{"compound": "amorphous SiO2 with 4.1 OH per nm²", "system": "HfCl4 adsorbed on a full inhibitor layer of bis(dimethylamino)dimethylsilane (bound by SiMe2(NMe2)2 + H* → SiC4H12N* + C2H7N; 2.1 per nm²), less one molecule per cell,, 1.45 nm² cell", "method": "transition-state theory on rev-vdW-DF2//r²SCAN+rVV10", "remark": "not checked against measurements; one patch of a glass that a learned potential made; the reference layer relaxed to a lower form; the slab has a lower form; with estimated vibrations", "Arrhenius activation energy of molecular desorption (250 °C) [eV]": 0.83, "log10 of the rate constant of molecular desorption in s⁻¹ (150 °C)": 8.1, "log10 of the rate constant of molecular desorption in s⁻¹ (250 °C)": 10.0, "log10 of the rate constant of molecular desorption in s⁻¹ (350 °C)": 11.3}
{"compound": "amorphous InGaZnO₄ with a low mass density of 4.75 g cm⁻³", "system": "O atom (bonded to 3 In and 1 Zn; 3.75 Å from the defect) at an O vacancy holding one H (charge +1; as H on metal; the missing O was bonded to 1 In, 1 Ga and 2 Zn; nearest metals Zn at 1.7 Å, Zn at 1.9 Å, Ga at 2.2 Å, In at 2.5 Å and Zn at 3.1 Å)", "method": "r2SCAN", "remark": "such values missed their lab check; a learned potential made the glass; the sign means little, as η is near 1", "quadrupole coupling C_Q of ¹⁷O [MHz]": -2.77, "field-gradient asymmetry η": 0.96}